First-principles data

CCSD(T)//ωB97X-D3(BJ) gives the polar dissociation of an isolated BCl$_{2}$I molecule to BCl$_{2}$⁺ and I⁻ by electron impact (remark: not checked against measurements) a thermochemical threshold energy at 0 K of 7.76 eV. PBE0-D3(BJ)//ωB97X-D3(BJ) gives the polar dissociation of an isolated SiHClBr molecule to SiHCl⁺ and Br⁻ by electron impact (remark: not checked against measurements) a thermochemical threshold energy at 0 K of 8.60 eV. CCSD(T)//ωB97X-D3(BJ) predicts that the gas-phase dissociative electron attachment e⁻ + Ru(allyl)I → Ru(allyl) + I⁻ (remark: not checked against measurements) has a thermochemical threshold energy at 0 K of 0.06 eV. B2GP-PLYP-D3(BJ)//ωB97X-D3(BJ) gives the gas-phase dissociative ionization e⁻ + TiCp(OH)3 → Ti(OH)3⁺ + Cp + 2 e⁻ (remark: not checked against measurements) a thermochemical threshold energy at 0 K of 10.39 eV. r²SCAN-D4//ωB97X-D3(BJ) gives the gas-phase dissociative electron attachment e⁻ + 1-C4F8 → CF3CF2CFCF⁻ + F (parent molecule: octafluoro-1-butene) (remark: not checked against measurements) a thermochemical threshold energy at 0 K of 2.59 eV. r²SCAN-D4//ωB97X-D3(BJ) predicts that the gas-phase dissociative ionization e⁻ + Ru(MeCp)H → Ru(MeCp) + H⁺ + 2 e⁻ (remark: not checked against measurements) has a thermochemical threshold energy at 0 K of 16.89 eV. B2GP-PLYP-D3(BJ)//ωB97X-D3(BJ) predicts that the gas-phase dissociative ionization e⁻ + SiEt2Cl → SiEtCl⁺ + C2H5 + 2 e⁻ (remark: not checked against measurements) has a thermochemical threshold energy at 0 K of 10.51 eV. B2GP-PLYP-D3(BJ)//ωB97X-D3(BJ) predicts that the gas-phase dissociative electron attachment e⁻ + Ti(iPr)Cl3 → Ti(iPr)Cl2 + Cl⁻ (remark: not checked against measurements) has a thermochemical threshold energy at 0 K of 0.94 eV. B2GP-PLYP-D3(BJ)//ωB97X-D3(BJ) gives the gas-phase dissociative electron attachment e⁻ + Hf(EtCp)(NMe2)2 → Hf(NMe2)2⁻ + EtCp (remark: not checked against measurements) a thermochemical threshold energy at 0 K of 4.39 eV. ωB97M-V//ωB97X-D3(BJ) gives the gas-phase dissociative electron attachment e⁻ + InMe(OSiH3) → InMe⁻ + SiH3O (remark: not checked against measurements) a thermochemical threshold energy at 0 K of 2.61 eV. r²SCAN-D4//ωB97X-D3(BJ) gives the gas-phase dissociative ionization e⁻ + MoMeF → MoF⁺ + CH3 + 2 e⁻ (remark: not checked against measurements) a thermochemical threshold energy at 0 K of 10.57 eV. B2GP-PLYP-D3(BJ)//ωB97X-D3(BJ) predicts that the gas-phase dissociative electron attachment e⁻ + Se(OH)(OiPr) → Se(OiPr) + OH⁻ (remark: not checked against measurements) has a thermochemical threshold energy at 0 K of 1.04 eV. B2GP-PLYP-D3(BJ)//ωB97X-D3(BJ) predicts that the gas-phase dissociative ionization e⁻ + SO2H2 → HSO2⁺ (rearranged) + H + 2 e⁻ (remark: not checked against measurements) has a thermochemical threshold energy at 0 K of 10.80 eV. PBE0-D3(BJ)//ωB97X-D3(BJ) gives dissociative attachment of a free electron to an isolated BaH molecule producing Ba and H⁻ (remark: not checked against measurements) a thermochemical threshold energy at 0 K of 1.55 eV. B2GP-PLYP-D3(BJ)//ωB97X-D3(BJ) gives the gas-phase dissociative ionization e⁻ + TaCl2(NMe2) → TaCl(NMe2)⁺ + Cl + 2 e⁻ (remark: not checked against measurements; a ground state's spin is unsure) a thermochemical threshold energy at 0 K of 11.44 eV. ωB97M-V//ωB97X-D3(BJ) gives the ion-pair process e⁻ + CoF$_{2}$(NH$_{2}$) → [CoF$_{2}$]⁻ + [NH$_{2}$]⁺ + e⁻ (gas phase) (remark: not checked against measurements) a thermochemical threshold energy at 0 K of 10.67 eV. PBE0-D3(BJ)//ωB97X-D3(BJ) predicts that the gas-phase dissociative electron attachment e⁻ + BiMe2 → BiMe + CH3⁻ (remark: not checked against measurements) has a thermochemical threshold energy at 0 K of 1.85 eV. r²SCAN-D4//ωB97X-D3(BJ) predicts that the gas-phase ion-pair formation e⁻ + Hacnac → CH3C(O)CHC(CH3)NH⁻ + CH3⁺ + e⁻ (parent molecule: 4-methylamino-3-penten-2-one) (remark: not checked against measurements) has a thermochemical threshold energy at 0 K of 10.99 eV. r²SCAN-D4//ωB97X-D3(BJ) predicts that the gas-phase dissociative electron attachment e⁻ + Si(NCO) → Si + NCO⁻ (remark: not checked against measurements) has a thermochemical threshold energy at 0 K of 1.30 eV. r²SCAN-D4//ωB97X-D3(BJ) gives the polar dissociation of an isolated CoCl$_{2}$(NH$_{2}$) molecule to CoCl(NH$_{2}$)⁺ and Cl⁻ by electron impact (remark: not checked against measurements; a ground state's spin is unsure) a thermochemical threshold energy at 0 K of 8.21 eV. ωB97M-V//ωB97X-D3(BJ) gives the gas-phase ion-pair formation e⁻ + Se(vinyl)Cl → SeCl⁻ + C2H3⁺ + e⁻ (remark: not checked against measurements) a thermochemical threshold energy at 0 K of 9.06 eV. ωB97M-V//ωB97X-D3(BJ) gives the gas-phase dissociative ionization e⁻ + Y(MeCp)3 → Y(MeCp)2 + MeCp⁺ + 2 e⁻ (remark: not checked against measurements; a ground state's spin is unsure) a thermochemical threshold energy at 0 K of 12.10 eV. ωB97M-V//ωB97X-D3(BJ) gives the gas-phase dissociative electron attachment e⁻ + PdCp(NH2) → Pd(NH2) + Cp⁻ (remark: not checked against measurements) a thermochemical threshold energy at 0 K of 0.32 eV. ωB97M-V//ωB97X-D3(BJ) gives the ion-pair process e⁻ + IrBr(CO)$_{2}$ → [IrBr(CO)]⁻ + [CO]⁺ + e⁻ (gas phase) (remark: not checked against measurements) a thermochemical threshold energy at 0 K of 13.26 eV. r²SCAN-D4//ωB97X-D3(BJ) predicts that the gas-phase dissociative ionization e⁻ + Ge(OEt)3 → Ge(OEt)2 + OEt⁺ (rearranged) + 2 e⁻ (remark: not checked against measurements) has a thermochemical threshold energy at 0 K of 7.92 eV. B2GP-PLYP-D3(BJ)//ωB97X-D3(BJ) predicts that e + BBr$_{3}$ → Br + BBr$_{2}$+ + 2e (dissociative ionization, gas phase) (remark: not checked against measurements) has a thermochemical threshold energy at 0 K of 11.26 eV. PBE0-D3(BJ)//ωB97X-D3(BJ) predicts that the electron-induced loss of a singly charged chlorine cation from gas-phase MoSCl$_{4}$ leaving neutral MoSCl$_{3}$ and 2 free electrons (remark: not checked against measurements) has a thermochemical threshold energy at 0 K of 15.14 eV. r²SCAN-D4//ωB97X-D3(BJ) predicts that the gas-phase dissociative electron attachment e⁻ + SiH(NHtBu) → Si(NHtBu) + H⁻ (remark: not checked against measurements) has a thermochemical threshold energy at 0 K of 2.39 eV. r²SCAN-D4//ωB97X-D3(BJ) gives the gas-phase dissociative ionization e⁻ + AlEt2 → AlEt⁺ + C2H5 + 2 e⁻ (remark: not checked against measurements) a thermochemical threshold energy at 0 K of 9.01 eV. r²SCAN-D4//ωB97X-D3(BJ) gives the S-loss channel forming MoCl$_{4}$⁻ in DEA to gaseous MoSCl$_{4}$ (remark: not checked against measurements) a thermochemical threshold energy at 0 K of 0.58 eV. r²SCAN-D4//ωB97X-D3(BJ) gives Cl atom elimination upon electron attachment to isolated BCl(AsH$_{3}$) yielding B(AsH$_{3}$)⁻ as fragments held weakly together (remark: not checked against measurements; the neutral has a lower form) a thermochemical threshold energy at 0 K of 3.77 eV. B2GP-PLYP-D3(BJ)//ωB97X-D3(BJ) gives the electron-induced loss of a singly charged iodine cation from gas-phase PtI$_{4}$ leaving neutral PtI$_{3}$ and 2 free electrons (remark: not checked against measurements; includes a large, rough spin-orbit shift) a thermochemical threshold energy at 0 K of 11.56 eV.